clean Re(0001), reaction TiCl4 → TiCl3* + Cl* (dissociative adsorption), 1.05 nm² cell
functional: r2SCAN+rVV10
remark: not checked against measurements; other bonds change too
ΔE_rxn from the separated reactants to the product: -3.00 eV

amorphous Si3N4 with NH2 and NH surface densities of 4.3 and 4.3 nm⁻², etch step (*N)2(*NH)SiF + H2O(g) → (*N)2SiF(OH)···*NH2 (H2O adding across the Si-N back bond (to *NH)), at the Si that starts bonded to F at 1.61, N at 1.70, N at 1.78 and N at 1.82 Å, 1.16 nm² cell
functional: r2SCAN+rVV10
remark: not checked against measurements; its edge-sharing tetrahedra may be unusually reactive; one patch of a glass that a learned potential made; one site of one small amorphous model; other bonds change too; the surface is metastable, as it has a lower form
reaction energy ΔEr (product relative to isolated reactants): -2.52 eV

clean (-111) facet of m-HfO2, etch step *HfCl + HCl(g) → *HfCl-Cl + H (on 1 O), where Cl is shared with Hf (HCl splitting its H-Cl bond; once the site has reacted with 1 HCl), 1.31 nm² cell
functional: rev-vdW-DF2//r2SCAN+rVV10
remark: not checked against measurements; other bonds change too; the product isn't quite the equation's
ΔE from the separated reactants to the product: -0.81 eV

α-cristobalite SiO2(101) with 4.9 single silanols per nm², reaction La-O-H* + Zr(NMe2)4 → La-O-Zr(NMe2)3* + HNMe2 (next cycle's ligand exchange; following O-H* + LaCp3 → O-La(C5H5)2* + CpH and then O-La(C5H5)2* + H2O → O-La(C5H5)(OH)* + CpH and then O-La(C5H5)(OH)* + H2O → O-La(OH)2* + CpH; the grafted La is bonded to two O and two OH of the surface), 1.63 nm² cell
functional: HSE06-D3(BJ)//r2SCAN+rVV10
remark: not checked against measurements; the starting surface has a lower form
net energy change from isolated reactants to isolated products: -1.92 eV
pre-desorption reaction energy E_rxn (vs. separated reactants): -2.92 eV
ΔE_des (gaseous product): 1.00 eV

Si0.5Ge0.5(100)-(2×1) with its dimer atoms each bearing one H, etch step H(g) → H (on its neighbour Si), with the surface's Ge-Si parted (the first reaction of H• near the Ge-Si back bond of (*Si)2GeH2; once the site has reacted with 1 H2), near the site: one Si atom starts bonded to Si at 2.36, Ge at 2.38, Ge at 2.39, Ge at 2.40 Å, 1.22 nm² cell
functional: r2SCAN+rVV10
remark: not checked against measurements; one random arrangement of the alloy
ΔE from the separated reactants to the product: -1.02 eV

CH3C(C)CH2* dissociation to CH3C(C)CH* + H* on the RuAl(110) surface exposing both Al and Ru
functional: optB88-vdW//rev-vdW-DF2
remark: not checked against measurements
reaction energy with each species adsorbed separately: 0.03 eV

the reaction ZrF4* + H* → ZrF3* + HF* on Si-terminated ZrSi2(021) (axes c < a < b)
functional: rev-vdW-DF2
remark: this method puts whole depositions too far uphill
reaction energy with each species adsorbed separately: 1.41 eV

reaction AlH(Me-amd)* → AlH* + Me-amd* on Al-terminated Ni2Al3(10-11), Me-amd: N,N'-dimethylacetamidinate
functional: RPBE//rev-vdW-DF2
remark: this method puts whole depositions too far uphill
reaction energy with each species adsorbed separately: -0.52 eV

F-transfer step from adsorbed PF3 to the Rh(100) surface, PF3* → PF2* + F*
functional: optB88-vdW//rev-vdW-DF2
remark: not checked against measurements
reaction energy with each species adsorbed separately: 0.11 eV

non-crystalline GeO2, reaction Ge-O + NH3 → Ge-NH2 + H-O of one molecule with one Ge-O bond, at one 1.76 Å bond picked as typical, with the attacked Ge bonded to O at 1.76, O at 1.76, O at 1.76 and O at 1.77 Å, and the leaving O to 2 Ge at an angle of 126° to the bond
functional: r2SCAN on r2SCAN+rVV10 geometries
remark: the same calculation in r2SCAN+rVV10 missed its lab check on reaction energies; a learned potential made the glass; other bonds change too; includes a lasting rearrangement of the glass
ΔE_rxn (vs. free molecule + empty glass, negative = favourable): 0.09 eV

the reaction Hf(cyclo[CCHCHCHCH])(NH)Cl* → Hf(cyclo[CCHCHCHCH])(NH)* + Cl* on Hf/N-terminated HfN(100)
functional: rev-vdW-DF2
remark: this method puts whole depositions too far uphill
reaction energy with each species adsorbed separately: 0.61 eV

SiCH3* → CH3* + Si* on Al/Cu-terminated η2-CuAl(001) (axes b < c < a)
functional: optB88-vdW//rev-vdW-DF2
remark: not checked against measurements
reaction energy with each species adsorbed separately: -0.23 eV

otherwise adsorbate-free GaN(10-10) surface, reaction Al(CH3)2* + H* → AlCH3* + CH4(g) (elimination from an adsorbed fragment; the group's CH3 leaves with the other site's H) at two bonded surface atoms (Ga-H and N-Al(CH3)2), 1.32 nm² cell
functional: HSE06-D3(BJ)//r2SCAN+rVV10
remark: not checked against measurements; the initial surface has a lower form; the surface rearranged as it relaxed
ΔE to the non-interacting products (reaction energy): 1.11 eV
ΔE(ads. products), pre-desorption reaction energy: 0.80 eV

the reaction CH2C(CH2)NH2* → CH2C(CH2)NH* + H* on Ni/Si-terminated NiSi(010) (axes b < a < c)
functional: optB88-vdW//rev-vdW-DF2
remark: not checked against measurements
reaction energy with each species adsorbed separately: -0.33 eV

the reaction CH3OH* → CH3O* + H* on Si/Ti-terminated Ti5Si3(0001)
functional: optB88-vdW//rev-vdW-DF2
remark: not checked against measurements; the program warned about an electronic state
reaction energy with each species adsorbed separately: -2.93 eV

uncovered GaAs (110) crystal face, etch step *AsH2 + *AsH → *As + AsH3(g) (AsH3 forming from AsH2 and a neighbouring AsH; once the site has reacted with 3 HCl), 1.35 nm² cell
functional: RPBE//r2SCAN+rVV10
remark: not checked against measurements; other bonds change too; the initial surface may have a lower form
reaction energy (to the separated products, at the best site found): -0.21 eV

the reaction CH3OH* → CH3* + OH* on Ru(0001) precovered with 1.3 cod per nm², 1.59 nm² cell, cod: 1,5-cyclooctadiene
functional: optB88-vdW//rev-vdW-DF2
remark: not checked against measurements
reaction energy with each species adsorbed separately: -0.55 eV

CCHNH2* dissociation to CCHNH* + H* on the CoSi2(110) surface exposing both Co and Si
functional: optB88-vdW//rev-vdW-DF2
remark: not checked against measurements
reaction energy with each species adsorbed separately: -0.14 eV

the reaction SiH4* → SiH3* + H* on Si-terminated Mo3Si(110) precovered with 3.7 PF3 per nm², 1.35 nm² cell
functional: rev-vdW-DF2
remark: not checked against measurements; the layer rearranges into a higher form than its reference, and a lower one may exist
reaction energy with each species adsorbed separately: 0.16 eV

Ge(110) with one F on each top Ge atom, etch step F(g) → F (on its neighbour Ge), with the surface's Ge-Ge parted (the first reaction of F• near the Ge-Ge chain bond of (*Ge)(*GeF)2GeF), 1.36 nm² cell
functional: HSE06-D3(BJ)//r2SCAN+rVV10
remark: not checked against measurements
ΔE from the separated reactants to the product: -2.71 eV

the reaction Mo(NH3)(CO)4* → Mo(NH2)(CO)4* + H* on Mo/N-terminated β-Mo2N(001)
functional: r2SCAN+rVV10//rev-vdW-DF2
remark: this method puts whole depositions too far uphill; a ligand is bound by another atom than usual
reaction energy with each species adsorbed separately: -0.60 eV

PSG with a 1:8 P:Si atomic ratio (modeled as Si32P4O74), reaction P=O + HCl → P(Cl)-OH of one molecule with one P=O bond, at one 1.45 Å bond picked as typical, with the attacked P bonded to O at 1.45, O at 1.57, O at 1.57 and O at 1.58 Å, and the double bond's O to 1 P
functional: r2SCAN on r2SCAN+rVV10 geometries
remark: the same calculation in r2SCAN+rVV10 missed its lab check on reaction energies; the glass is a bond-switching model
ΔE_rxn (vs. free molecule + empty glass, negative = favourable): 1.01 eV

amorphous Si2N2O with 1.7 NH2, 3.4 OH and 3.4 NH per nm², reaction NH2* + H2S → SH* + NH3 (surface group's replacement), 1.18 nm² cell
functional: r2SCAN+rVV10
remark: not checked against measurements; its edge-sharing tetrahedra may be unusually reactive; one patch of a glass that a learned potential made; the by-product is still bonded
pre-desorption reaction energy E_rxn (vs. separated reactants): -0.13 eV
ΔE_des (gaseous product): 0.13 eV

reaction Ti(CH3)(Cp)* → Ti(CH3)* + (Cp)* on Si/Ti-terminated C54-TiSi2(131) (axes a < b < c)
functional: rev-vdW-DF2
remark: this method puts whole depositions too far uphill
reaction energy with each species adsorbed separately: 0.89 eV